Calculated properties

L12 TiNi3 (space group Pm-3m) was studied in r2SCAN meta-GGA, where its total magnetic moment per atom equals 0.00 μB per atom.

Within r2SCAN+rVV10, P63/mmc Ti(0001) on F-43m ZnS(111)A, fit 2 (remark: this method failed a lab check: work of separation) is found to have a work of separation per unit area of 2.63 J/m2.

the ZrO₂(1̄11) (baddeleyite type)/Fe(110) interface was studied in r2SCAN+rVV10, where its interface spacing equals 1.43 angstrom.

Within r2SCAN meta-GGA, YPd2O4 (space group I41/a) (partner: sapphire(0001)) is found to have a r2SCAN work of adhesion W_ad to α-Al₂O₃(0001) of 1.90 J/m2 and a wetting ratio W_a/W_c on α-Al₂O₃(0001) from the r2SCAN meta-GGA of 0.57.